With TASK, we obtain for tetragonal Ta2LuYO8 (I-4) a median energy of the optical transitions of 10.32 eV.